DFT results

## AlFe₉La₂ in Cmmm
r²SCAN results
magnetisation: 1.27 T
spin polarisation at Fermi level: -65 %